Calculated properties

Calculations on ZrO2 (polar orthorhombic Pca2₁) doped with Sr on 3.12% of the cation sublattice and charge-balanced by vacancies on 1.56% of O sites (+1% biaxial strain relative to the polar phase's (001) plane, lowest-energy orientation for this phase, one Zr31SrO63 SQS cell) with r²SCAN (remark: not checked against measurements) yield an energy relative to the polar Pca21 film of -5.3 meV per formula unit.
Calculations on antipolar o-HfO2 (Pbca) (lattice-matched to the polar phase's (001) plane under +3% biaxial strain, in its own preferred orientation by energy) with LDA (remark: not checked against measurements) yield an energy relative to the polar Pca21 film of -33.8 meV per formula unit.
With LDA, we obtain for antipolar orthorhombic (Pbca) HfO2 with Ca on 3.12% of the cation sites and compensating vacancies on 1.56% of the O sites (clamped to the polar phase's (111) plane at 0% biaxial strain, in its own lowest orientation, one quasi-random Hf31CaO63 cell) (remark: not checked against measurements) an energy relative to the polar Pca21 film of -15.4 meV per formula unit.
Calculations on ZrO2 (polar orthorhombic Pca2₁) doped with Al on 6.25% of the cation sublattice and charge-balanced by vacancies on 1.56% of O sites (-1% biaxial strain relative to the polar phase's (001) plane, lowest-energy orientation for this phase, one Zr30Al2O63 SQS cell) with r²SCAN (remark: not checked against measurements) yield an energy relative to the polar Pca21 film of 0.0 meV per formula unit.
Calculations on polar orthorhombic ZrO2 (space group Pca2₁) (lattice-matched to the polar phase's (111) plane under -2% biaxial strain, in its own preferred orientation by energy) with r²SCAN (remark: not checked against measurements) yield an energy relative to the polar Pca21 film of -0.4 meV per formula unit.
Calculations on tetragonal P42/nmc Hf0.5Zr0.5O2 with Sc substituting 6.25% of the cation sites and charge-compensating vacancies on 1.56% of the O sites (-3% biaxial strain relative to the polar phase's (111) plane, lowest-energy orientation for this phase, one Hf15Zr15Sc2O63 SQS cell) with PBEsol (remark: the same calculation in r2SCAN+rVV10 missed its lab check; the tetragonal cell is distorted, and is tetragonal only on average) yield an energy relative to the polar Pca21 film of -34.1 meV per formula unit.
Calculations on the antipolar Pbca phase of Hf0.5Zr0.5O2 with 6.25% Ce substitution on the cation sublattice (0% biaxial strain relative to the polar phase's (001) plane, lowest-energy orientation for this phase, one Hf15Zr15Ce2O64 SQS cell) with PBEsol (remark: not checked against measurements) yield an energy relative to the polar Pca21 film of -8.6 meV per formula unit.
With r²SCAN, we obtain for monoclinic HfO2, space group P21/c, doped with magnesium (3.12% of cation sites) and containing 1.56% compensating oxygen vacancies (+2% biaxial strain relative to the polar phase's (111) plane, lowest-energy orientation for this phase, one Hf31MgO63 SQS cell) (remark: not checked against measurements) an energy relative to the polar Pca21 film of -17.4 meV per formula unit.